MgCo6As3P [P-6m2] was studied in DFT (r2SCAN), where its n(Co 3d) per atom summed over filled states equals 8.0, its mean energy of the filled cobalt 3d states measured from the Fermi level equals -2.01 eV, its n(As 4s) per atom summed over filled states equals 1.6, its mean energy of the filled arsenic 4s states measured from the Fermi level equals -12.34 eV, its n(As 4p) per atom summed over filled states equals 3.9 and its mean energy of the filled arsenic 4p states measured from the Fermi level equals -4.83 eV.

Within r2SCAN+rVV10, LaRb3Sc2Se6 [C2/m, no. 12] is found to have a n(Rb 4p) per atom summed over filled states of 6.0, an occupied Rb 4p band centre relative to the VBM of -10.65 eV, a n(La 5d) per atom summed over filled states of 1.8, a n(La 4f) per atom summed over filled states of 0.2, an occupied La 4f band centre relative to the VBM of -0.94 eV and a n(Sc 3d) per atom summed over filled states of 1.5.

Cl2Cs2I4Pu [C2/m, no. 12] was studied in r2SCAN+U, where its n(Cs 5p) per atom summed over filled states equals 6.0, its occupied Cs 5p band centre relative to the VBM equals -7.25 eV, its n(Pu 6d) per atom summed over filled states equals 2.4, its n(Pu 5f) per atom summed over filled states equals 5.0, its occupied Pu 5f band centre relative to the VBM equals -2.00 eV and its n(I 5p) per atom summed over filled states equals 5.3.

V4CP2 [P-62m] was studied in DFT (r2SCAN), where its n(V 3d) per atom summed over filled states equals 4.0, its mean energy of the filled vanadium 3d states measured from the Fermi level equals -2.65 eV, its n(C 2p) per atom summed over filled states equals 3.3, its mean energy of the filled carbon 2p states measured from the Fermi level equals -4.58 eV, its n(P 3p) per atom summed over filled states equals 3.7 and its mean energy of the filled phosphorus 3p states measured from the Fermi level equals -4.86 eV.

Within DFT (r2SCAN), Ir6Si4Yb [P-6m2, no. 187] is found to have a n(Si 3p) per atom summed over filled states of 2.7 and a mean energy of the filled silicon 3p states measured from the Fermi level of -5.00 eV.

Within r2SCAN+rVV10, KHgBrF2 [P21/m] is found to have a n(F 2p) per atom summed over filled states of 5.8 and an occupied F 2p band centre relative to the VBM of -1.91 eV.

RbCuMnSe2 [I-4m2] was studied in DFT (r2SCAN), where its n(Rb 4p) per atom summed over filled states equals 6.0, its occupied Rb 4p band centre relative to the VBM equals -11.55 eV, its n(Cu 3d) per atom summed over filled states equals 9.8, its occupied Cu 3d band centre relative to the VBM equals -1.75 eV, its n(Mn 3d) per atom summed over filled states equals 5.4 and its occupied Mn 3d band centre relative to the VBM equals -2.69 eV.

Within DFT (r2SCAN), As8Ni3Zr4 [P-4m2, no. 115] is found to have a n(Zr 4d) per atom summed over filled states of 3.1, a mean energy of the filled zirconium 4d states measured from the Fermi level of -3.06 eV, a n(Ni 3d) per atom summed over filled states of 8.9, a mean energy of the filled nickel 3d states measured from the Fermi level of -2.17 eV, a n(As 4s) per atom summed over filled states of 1.6 and a mean energy of the filled arsenic 4s states measured from the Fermi level of -11.73 eV.

Within r2SCAN+rVV10, BeTe [R-3m, no. 166] is found to have a n(Te 5s) per atom summed over filled states of 1.5, an occupied Te 5s band centre relative to the VBM of -11.06 eV, a n(Te 5p) per atom summed over filled states of 4.1 and an occupied Te 5p band centre relative to the VBM of -2.86 eV.

Within DFT (r2SCAN), As4CuLa2Rh3 [P-4m2, no. 115] is found to have a n(La 5d) per atom summed over filled states of 2.2, a mean energy of the filled lanthanum 5d states measured from the Fermi level of -2.78 eV, a n(La 4f) per atom summed over filled states of 0.2, a mean energy of the filled lanthanum 4f states measured from the Fermi level of -1.84 eV, a n(Rh 4d) per atom summed over filled states of 8.3 and a mean energy of the filled rhodium 4d states measured from the Fermi level of -2.81 eV.

F4Pd [P2/c, no. 13] was studied in r2SCAN+rVV10, where its n(Pd 4d) per atom summed over filled states equals 7.6, its occupied Pd 4d band centre relative to the VBM equals -3.88 eV, its n(F 2p) per atom summed over filled states equals 5.4 and its occupied F 2p band centre relative to the VBM equals -3.15 eV.

Ge3LiSbTe5 [R3m, no. 160] was studied in r2SCAN+rVV10, where its n(Te 5s) per atom summed over filled states equals 1.8, its occupied Te 5s band centre relative to the VBM equals -11.26 eV, its n(Te 5p) per atom summed over filled states equals 4.3 and its occupied Te 5p band centre relative to the VBM equals -2.77 eV.

Ba2Mg2GeSi [P-6m2] was studied in DFT (r2SCAN), where its n(Si 3p) per atom summed over filled states equals 4.4 and its occupied Si 3p band centre relative to the VBM equals -1.44 eV.

Ce3CuGeS7 [P6_3, no. 173] was studied in DFT (r2SCAN), where its n(Ce 5d) per atom summed over filled states equals 1.7, its n(Ce 4f) per atom summed over filled states equals 1.2, its occupied Ce 4f band centre relative to the VBM equals -0.25 eV, its n(Cu 3d) per atom summed over filled states equals 9.7, its occupied Cu 3d band centre relative to the VBM equals -2.56 eV and its n(Ge 4s) per atom summed over filled states equals 1.2.

InNb6Se5Te3 [P-6, no. 174] was studied in DFT (r2SCAN), where its n(In 5s) per atom summed over filled states equals 1.8, its mean energy of the filled indium 5s states measured from the Fermi level equals -4.46 eV, its n(In 5p) per atom summed over filled states equals 1.2, its n(Nb 4d) per atom summed over filled states equals 4.3, its mean energy of the filled niobium 4d states measured from the Fermi level equals -2.57 eV and its n(Te 5s) per atom summed over filled states equals 1.7.

Within DFT (r2SCAN), AgAl2Ga [R-3m, no. 166] is found to have a n(Al 3p) per atom summed over filled states of 2.1 and a mean energy of the filled aluminum 3p states measured from the Fermi level of -4.44 eV.

Ba2PbAmO6 [P-1] was studied in DFT (r2SCAN), where its n(Am 6d) per atom summed over filled states equals 1.4, its occupied Am 6d band centre relative to the VBM equals -3.63 eV, its n(Am 5f) per atom summed over filled states equals 5.9, its occupied Am 5f band centre relative to the VBM equals -1.40 eV, its n(O 2p) per atom summed over filled states equals 4.9 and its occupied O 2p band centre relative to the VBM equals -2.92 eV.

K3InCr2Cl9 [P-3m1] was studied in r2SCAN+U+rVV10, where its n(K 3p) per atom summed over filled states equals 6.0, its mean energy of the filled potassium 3p states measured from the Fermi level equals -14.82 eV, its n(In 5s) per atom summed over filled states equals 1.1, its mean energy of the filled indium 5s states measured from the Fermi level equals -4.86 eV, its n(In 5p) per atom summed over filled states equals 1.2 and its n(Cr 3d) per atom summed over filled states equals 4.7.

Se5Sn6Te [C2/m, no. 12] was studied in r2SCAN+rVV10, where its n(Sn 5s) per atom summed over filled states equals 1.9, its mean energy of the filled tin 5s states measured from the Fermi level equals -6.50 eV, its n(Sn 5p) per atom summed over filled states equals 1.8, its n(Te 5s) per atom summed over filled states equals 1.7, its mean energy of the filled tellurium 5s states measured from the Fermi level equals -11.93 eV and its n(Te 5p) per atom summed over filled states equals 4.3.

Within r2SCAN+rVV10, GeLa4SnTe2 [P2/m, no. 10] is found to have a n(Te 5s) per atom summed over filled states of 1.6, a mean energy of the filled tellurium 5s states measured from the Fermi level of -11.32 eV, a n(Te 5p) per atom summed over filled states of 4.5 and a mean energy of the filled tellurium 5p states measured from the Fermi level of -3.06 eV.

Cs2Np2S6U [C2/m, no. 12] was studied in r2SCAN+rVV10, where its n(Cs 5p) per atom summed over filled states equals 6.0, its occupied Cs 5p band centre relative to the VBM equals -9.48 eV, its n(U 6d) per atom summed over filled states equals 2.3, its n(U 5f) per atom summed over filled states equals 2.9, its occupied U 5f band centre relative to the VBM equals -0.99 eV and its n(Np 6d) per atom summed over filled states equals 1.9.

Bi2F7Fr [Cmmm, no. 65] was studied in DFT (r2SCAN), where its n(Bi 6s) per atom summed over filled states equals 1.9, its occupied Bi 6s band centre relative to the VBM equals -7.72 eV, its n(Bi 6p) per atom summed over filled states equals 0.9, its occupied Bi 6p band centre relative to the VBM equals -4.65 eV, its n(F 2p) per atom summed over filled states equals 5.7 and its occupied F 2p band centre relative to the VBM equals -3.28 eV.

Ag3FeO8V2 [C2/c, no. 15] was studied in r2SCAN+U, where its n(O 2p) per atom summed over filled states equals 4.9 and its occupied O 2p band centre relative to the VBM equals -3.37 eV.

Within DFT (r2SCAN), As7K2Ni12 [P-6, no. 174] is found to have a n(As 4p) per atom summed over filled states of 3.9 and a mean energy of the filled arsenic 4p states measured from the Fermi level of -4.62 eV.

Within r2SCAN+U, BaFe4O7Y [C2, no. 5] is found to have a n(O 2p) per atom summed over filled states of 5.2 and an occupied O 2p band centre relative to the VBM of -4.03 eV.

GeRh6V5 [Immm, no. 71] was studied in DFT (r2SCAN), where its n(V 3d) per atom summed over filled states equals 3.8, its mean energy of the filled vanadium 3d states measured from the Fermi level equals -2.20 eV, its n(Rh 4d) per atom summed over filled states equals 8.3, its mean energy of the filled rhodium 4d states measured from the Fermi level equals -3.40 eV, its n(Ge 4s) per atom summed over filled states equals 1.4 and its mean energy of the filled germanium 4s states measured from the Fermi level equals -9.99 eV.

Within r2SCAN+rVV10, C25H30Ag2B2F8N10O2 [P1, no. 1] is found to have a n(F 2p) per atom summed over filled states of 5.6 and an occupied F 2p band centre relative to the VBM of -5.06 eV.

Within DFT (r2SCAN), AgBiF6K2 [P2_1/c, no. 14] is found to have a n(K 3p) per atom summed over filled states of 6.0, an occupied K 3p band centre relative to the VBM of -12.29 eV, a n(Ag 4d) per atom summed over filled states of 10, an occupied Ag 4d band centre relative to the VBM of -1.07 eV, a n(Bi 6s) per atom summed over filled states of 1.8 and an occupied Bi 6s band centre relative to the VBM of -8.47 eV.

Within DFT (r2SCAN), Ga2Sb2Zr5 [Cmce, no. 64] is found to have a n(Sb 5s) per atom summed over filled states of 1.5, a mean energy of the filled antimony 5s states measured from the Fermi level of -9.93 eV, a n(Sb 5p) per atom summed over filled states of 3.6 and a mean energy of the filled antimony 5p states measured from the Fermi level of -3.21 eV.

Al3Y5 [I4/mcm, no. 140] was studied in DFT (r2SCAN), where its n(Y 4d) per atom summed over filled states equals 1.9, its mean energy of the filled yttrium 4d states measured from the Fermi level equals -1.38 eV, its n(Al 3p) per atom summed over filled states equals 2.6 and its mean energy of the filled aluminum 3p states measured from the Fermi level equals -1.52 eV.

GaHfPt [P-62c, no. 190] was studied in DFT (r2SCAN), where its n(Ga 4p) per atom summed over filled states equals 2.4 and its mean energy of the filled gallium 4p states measured from the Fermi level equals -3.46 eV.

Rh6Y5Zn [Immm, no. 71] was studied in DFT (r2SCAN), where its n(Y 4d) per atom summed over filled states equals 2.0, its mean energy of the filled yttrium 4d states measured from the Fermi level equals -2.64 eV, its n(Rh 4d) per atom summed over filled states equals 8.5, its mean energy of the filled rhodium 4d states measured from the Fermi level equals -2.42 eV, its n(Zn 3d) per atom summed over filled states equals 10 and its mean energy of the filled zinc 3d states measured from the Fermi level equals -7.02 eV.